Simulation summary

HSE06 gives monoclinic AlNbO<sub>4</sub> (C2/m, #12) a calculated width of the largest electronic gap close to E<sub>F</sub> of 5.117 eV and a calculated highest occupied to lowest unoccupied eigenvalue gap of 5.117 eV.
vdW-DF-C09 predicts that the (100) surface of MgPb4Se5 (C2/m) (6.1 Å film) (remark: doubtful: it includes the strain energy of another functional's geometry) has a surface energy σ of 0.63 J/m^2.
HSE06 predicts that the (100) surface of NiSbAs (Pmn21) (9.3 Å film) has a density of states N(E) averaged over approximately E<sub>F</sub> ± 0.2 eV of 0.286 states/eV per atom.
PET-MAD-S 1.6 (machine-learned potential) predicts that Sc<sub>3</sub>As<sub>2</sub>S (10-10) (P-3m1, #164) (13.1 Å film) has a surface energy σ of 1.91 J/m^2.